Computed values

| Formula | System | Theory | Remark | Result |
|---|---|---|---|---|
| amorphous HfO2 with 6.7 F per nm² | reaction [C6H6N]H* + Ru(EtCp)2 → [C6H6N]Ru(EtCp)* + EtCpH (Ru(EtCp)2 = bis(ethylcyclopentadienyl)ruthenium) at a full inhibitor layer of aniline (bound by aniline → aniline*; 3.3 per nm²), less one molecule per cell,, 1.19 nm² cell | HSE06-D3(BJ)//r2SCAN+rVV10 | not checked against measurements; an unconfirmed saddle; one patch of a glass that a learned potential made; other bonds change too; the slab has a lower form | transition-state energy (relative to the separated reactants) 2.22 eV; activation barrier (from the adsorbed state) 3.44 eV |
| clean W(110) | reaction [C6H6N]* + ZrCl4 → Cl* + [C6H6N]ZrCl3* at a full inhibitor layer of aniline (bound by aniline → C6H6N* + ½ H2; 2.7 per nm²), supercell area of 1.48 nm² | rev-vdW-DF2//r2SCAN+rVV10 | not checked against measurements; from a constrained structure, not a true saddle | transition-state energy (relative to the separated reactants) -0.64 eV |
| bare Cu(111) | reaction HfCp2Me2 → HfC11H13* + CH3* (HfCp2Me2 = bis(cyclopentadienyl)dimethylhafnium) at a full inhibitor layer of aniline (bound by aniline → C6H6N* + ½ H2; 5.4 per nm²), 1.48 nm² cell | rev-vdW-DF2//r2SCAN+rVV10 | not checked against measurements; a surface atom is drawn up, over an unknown barrier; the top may be a constrained point on the way into the layer | transition-state energy (relative to the separated reactants) 3.81 eV; shift of the transition-state energy by the inhibitor (inhibited less uninhibited surface, each at its best site) 3.75 eV |
| clean (100) surface of TiN | reaction [C2H6N]* + RuCpEt(CO)2 → [C2H6N]Ru(C5H5)Et(CO)* + CO (RuCpEt(CO)2 = dicarbonyl(cyclopentadienyl)(ethyl)ruthenium) at a full inhibitor layer of bis(dimethylamino)dimethylsilane (bound by SiMe2(NMe2)2 → SiC4H12N* + C2H6N*; 1.1 per nm²), supercell area of 1.78 nm² | optB88-vdW//r2SCAN+rVV10 | not checked against measurements; an unconfirmed saddle; its electronic state is in doubt | transition-state energy (relative to the separated reactants) 1.50 eV; activation barrier (from the adsorbed state) 2.45 eV |
| clean Ru(0001) | reaction Ru(tmm)(CO)3 → Ru(tmm)(CO)2* + CO* (Ru(tmm)(CO)3 = tricarbonyl(trimethylenemethane)ruthenium) at a full inhibitor layer of benzenethiol (bound by PhSH → C6H5S* + ½ H2; 1.9 per nm²), supercell area of 1.57 nm² | rev-vdW-DF2//r2SCAN+rVV10 | not checked against measurements; the inhibitors move aside, over an unknown barrier; the top may be a constrained point on the way into the layer | transition-state energy (relative to the separated reactants) 0.32 eV; shift of the transition-state energy by the inhibitor (inhibited less uninhibited surface, each at its best site) 3.65 eV |
| a-SiO₂ slab with 4.1 surface OH per nm² | reaction Ru(tmm)(CO)3 → Ru(tmm)(CO)2* + CO (Ru(tmm)(CO)3 = tricarbonyl(trimethylenemethane)ruthenium) at a full inhibitor layer of phenol (bound by phenol + OH* → C6H5O* + H2O; 4.1 per nm²), less one molecule per cell,, supercell area of 1.45 nm² | optB88-vdW//r2SCAN+rVV10 | not checked against measurements; from a constrained structure, not a true saddle; one patch of a glass that a learned potential made; the constraint may raise the top; the slab has a lower form | transition-state energy (relative to the separated reactants) 1.98 eV; activation barrier (from the adsorbed state) 2.78 eV; shift of the transition-state energy by the inhibitor (inhibited less uninhibited surface, each at its best site) 1.27 eV |